First-principles data

Within HSE06 (partly with r²SCAN force constants) + T-matrix and Boltzmann transport, Cd_Si in 4H-SiC in #186 (4H polytype, hexagonal (h) Si site, charge -2, no free-carrier scattering, 1e20 defects/cm³, 300 K, relaxation-time approximation) (remark: the same calculation in r2SCAN missed its lab check on dopants that give free carriers; the defect's scattering is probably a little low; from a small supercell, whose images affect the defect strongly) is found to have a phonon frequency at 50% thermal conductivity accumulation of 2.6 THz and a phonon mean-free-path threshold below which 50% of heat conduction occurs of 1000 nm.